SrY3Zn4 (P4/mmm), neutral H interstitial, 32-atom cell | hybrid DFT (HSE06) | N(E) within ~0.4 eV of E_F 0.568 states/eV per atom
Na2 Ni1 O2 Rb1 (I4/mmm, tetragonal), (100) facet, 9.3-Å-thick slab | DFT (PBEsol) | magnetization M 0.17 μB/atom
ordered Mg₀.₅Cd₀.₅S₀.₅Se₀.₅ (P3m1, trigonal), (11-20) facet, 6.3-Å-thick slab | hybrid DFT (HSE06) | IP 6.71 eV
NiAs-type niobium monosulfide, (11-20) facet, 8.1-Å-thick slab | DFT (r2SCAN) | avg. NN distance r_NN 2.437 Å | z_max − z_min of the slab's atomic positions 6.973 Å | smallest interatomic separation 2.338 Å
C2 Ta3 (R-3c, rhombohedral), (10-11) facet, 9.0-Å-thick slab | DFT (r2SCAN) | specific surface energy 3.39 J/m²
Ba2 Nb5 O9 (P4/mmm, tetragonal), substitutional chlorine impurity at the oxygen site (site 1 of 4), 1 out of 18 | DFT (r2SCAN) | a 4.272 Å | cell parameter along the c axis 12.11 Å | average bond length at the dopant site (4 nearest neighbors) 2.318 Å | change in cell volume per atom 3.276 %
SrAu2ZnSn (I-4m2), (100) surface, 11.0 Å film | HISS | N(E) within ~0.2 eV of E_F 0.363 states/eV per atom
C1 Co1 Zr1 (P-62m, hexagonal), (10-10) facet, 5.1-Å-thick slab | PBEsol+DMFT | maximum PM-phase persistent d-shell moment 0.577 μB | largest instantaneous d-shell moment m_inst 1.550 μB | mass enhancement m*/m 1.627
YRh4CuGa2 (P4/mmm), Sn substituting for Ga (14-fold site), 1 in 8 | hybrid DFT (HSE06) | N(E) within ~0.4 eV of E_F 0.287 states/eV per atom
Se8 Sn3 Zr1 (P-1, triclinic), substitutional chromium impurity at the tin site (site 1 of 2), 1 out of 6 | rVV10 (remark: doubtful: the moment doesn't fit the electron count, so bands are partly filled on this k-mesh) | N(E) within ~0.4 eV of E_F 0.507 states/eV per atom | electron spin polarization in an energy window around E_F 12.80 % | total spin magnetic moment of the cell 2.667 μB | maximum local spin moment 2.684 μB
Au3 Ba1 Ge1 (I4mm, tetragonal), (100) facet, 9.5-Å-thick slab | hybrid DFT (HSE06) | N(E) within ~0.2 eV of E_F 0.379 states/eV per atom
C2 Nb3 P2 Ti1 (P3m1, trigonal) | hybrid DFT (HSE06) (remark: doubtful: it includes the strain energy of another functional's geometry) | formation energy from the elements -1.03 eV per atom